Simulation summary

We ran MS-B86bl on MoIr2Co [Amm2] and found that its DOS within ~0.2 eV of EF is 0.583 states/eV per atom, its spin polarization near the Fermi level is 17.74 % and its highest spin moment of any atom is 1.345 μ_B.

When CoGaF6 [#148] (+1.5% uniaxial strain along [0001]) is calculated with r²SCAN, the cell length a is 4.887 Å, the c is 13.42 Å, the mass density is 4.355 g/cc, the mean nearest-neighbour distance is 1.901 Å, the distance from gallium to the closest atom in its first coordination shell is 1.900 Å and the maximum distance from Ga to its first-shell neighbors is 1.900 Å.

We ran DD-r2SCANH on SrBaNH [#186] (on the lattice of BaCaNH) and found that its absorption edge at α = 10 μm⁻¹ is 3.030 eV, its reflectivity at 589 nm is 19.99 %, its refractive index at a wavelength of 589 nm is 2.618, its absorption index k at 589 nm is 0.000, its refractive index at a wavelength of 193 nm is 1.555 and its absorption index k at 193 nm is 1.540.

We ran GGA-PBEsol on CaAg2 [P6/mmm] and found that its calculated band gap is 0.00 eV.

We ran HSE06+D3 on C4H20B4Cl2N2O6 [#2] (at 3 GPa) and found that its maximum distance from Cl to its first-shell neighbors is 2.122 Å and its relative volume change is -14.95 %.

We ran GGA-PBEsol on Co2Nb2SiGe [#115] (-1.2% uniaxial strain along [001]) and found that its calculated band gap is 0.86 eV.

We ran HSE on Bi2SO5 [#8] (at 5 GPa) and found that its average volume per atom is 13.4 A^3/atom.

When Bi4Ta3Hf2 [#8] is calculated with r²SCAN, the average volume per atom is 23.5 A^3/atom.